Calculated properties

CaFeF₆ in #9, element: Li / the filling of voids (a learned potential's choice of filling) / lithium uptake in atoms per formula unit 1
SrGdVO₄ in #107, element: Li / the filling of voids (a learned potential's choice of filling) / lithium uptake in atoms per formula unit 1